Calculated properties

formula & case & method & remark & result \\
\hline
amorphous InGaZnO4 generated with a cooling rate of 270 K/ps & O atom (bonded to 2 In and 1 Ga; 2.99 Å from the defect) at an O vacancy (charge +2; the missing O was bonded to 1 In, 1 Ga and 1 Zn; nearest metals In at 1.9 Å, Zn at 2.0 Å, Ga at 2.5 Å, Ga at 3.1 Å and Ga at 3.3 Å) & LAK on r2SCAN geometries & such values missed their lab check; a learned potential made the glass; the sign means little, as η is near 1 & ¹⁷O NMR quadrupolar coupling parameter C_Q -4.35 MHz \\
a-In–Ga–Zn–O with cation ratio In:Ga:Zn = 2:2:1 & O atom (bonded to 2 In and 1 Ga; 1.87 Å from the defect) at interstitial H (charge -1; as a hydroxyl; nearest metals Ga at 2.6 Å, In at 2.6 Å, Ga at 2.6 Å, In at 2.7 Å and Ga at 3.1 Å) & LAK on r2SCAN geometries & such values missed their lab check; a learned potential made the glass; it may ionize in a larger cell; metals trap two of the electrons, and in HSE06 such forms are almost never as stable as charge +1 & ¹⁷O NMR quadrupolar coupling parameter C_Q 3.48 MHz \\
amorphous In-Ga-Zn oxide (In:Ga:Zn = 5:1:6) & O atom (bonded to 2 In and 2 Zn; 3.42 Å from the defect) at an O vacancy holding one H (charge -1; as H on metal; the missing O was bonded to 2 In and 2 Zn; nearest metals In at 1.6 Å, In at 1.9 Å, In at 2.5 Å, Zn at 2.5 Å and Zn at 2.8 Å) & HSE06 on r2SCAN geometries & such values missed their lab check; a learned potential made the glass; it may ionize in a larger cell; metals trap two of the electrons, and in HSE06 such forms are almost never as stable as charge +1; includes a lasting rearrangement of the glass & ¹⁷O NMR quadrupolar coupling parameter C_Q 3.96 MHz \\
a-In–Ga–Zn–O with cation ratio In:Ga:Zn = 2:1:1 & O atom (bonded to 1 In, 1 Ga and 1 Zn; to 2 In, 1 Ga and 1 Zn without the defect; 2.84 Å from the defect) at an O vacancy (charge 0; the missing O was bonded to 3 In and 1 Zn; nearest metals Zn at 1.7 Å, In at 1.8 Å, In at 2.2 Å, In at 2.6 Å and Zn at 3.5 Å) & HSE06 on r2SCAN geometries & such values missed their lab check; a learned potential made the glass & ¹⁷O NMR quadrupolar coupling parameter C_Q 4.86 MHz \\
amorphous InGaO_x (In/Ga = 3/1) & O atom (bonded to 2 In and 1 Ga at 1.82 to 2.15 Å), defect-free, quenched sample 1 & HSE06 on r2SCAN geometries & such values missed their lab check; a learned potential made the glass; the sign means little, as η is near 1 & ¹⁷O NMR quadrupolar coupling parameter C_Q 4.54 MHz \\
amorphous InZnO_x (In/Zn = 2/1) & O atom (bonded to 2 In and 2 Zn at 2.03 to 2.17 Å), defect-free, quenched sample 2 & r2SCAN meta-GGA & such values missed their lab check; a learned potential made the glass & ¹⁷O NMR quadrupolar coupling parameter C_Q -3.39 MHz; quadrupolar asymmetry parameter η_Q 0.77 \\
amorphous In-Ga-Zn oxide (In:Ga:Zn = 1:1:2) & O atom (bonded to 1 Ga and 3 Zn; 3.32 Å from the defect) at an O vacancy (charge +2; the missing O was bonded to 2 In and 2 Zn; nearest metals Zn at 1.7 Å, In at 2.6 Å, Ga at 3.0 Å, Zn at 3.1 Å and Zn at 3.2 Å) & r2SCAN meta-GGA & such values missed their lab check; a learned potential made the glass; includes a lasting rearrangement of the glass & ¹⁷O NMR quadrupolar coupling parameter C_Q 3.13 MHz; quadrupolar asymmetry parameter η_Q 0.76 \\
a-In–Ga–Zn–O with cation ratio In:Ga:Zn = 1:1:4 & O atom (bonded to 1 In, 1 Ga and 2 Zn; 2.86 Å from the defect) at an O vacancy (charge 0; the missing O was bonded to 1 In, 1 Ga and 1 Zn; nearest metals In at 1.1 Å, Zn at 1.8 Å, Ga at 2.9 Å, Zn at 3.1 Å and Zn at 3.3 Å) & r2SCAN meta-GGA & such values missed their lab check; a learned potential made the glass & ¹⁷O NMR quadrupolar coupling parameter C_Q -3.09 MHz; quadrupolar asymmetry parameter η_Q 0.71 \\
amorphous InZnO_x (In/Zn = 1/5) & O atom (bonded to 1 In and 3 Zn at 1.93 to 2.14 Å), defect-free, quenched sample 2 & r2SCAN meta-GGA & such values missed their lab check; a learned potential made the glass & ¹⁷O NMR quadrupolar coupling parameter C_Q 1.63 MHz; quadrupolar asymmetry parameter η_Q 0.76 \\
a-In–Ga–Zn–O with cation ratio In:Ga:Zn = 1:2:1 & O atom (bonded to 2 Ga and 1 Zn at 1.83 to 1.90 Å), defect-free, quenched sample 4 & LAK on r2SCAN geometries & such values missed their lab check; a learned potential made the glass & ¹⁷O NMR quadrupolar coupling parameter C_Q 5.19 MHz \\
a-In–Ga–Zn–O with cation ratio In:Ga:Zn = 5:1:3 & O atom (bonded to 1 Ga and 3 Zn at 1.88 to 2.04 Å), defect-free, quenched sample 2 & r2SCAN with semicore states & such values missed their lab check; a learned potential made the glass & ¹⁷O NMR quadrupolar coupling parameter C_Q -1.61 MHz \\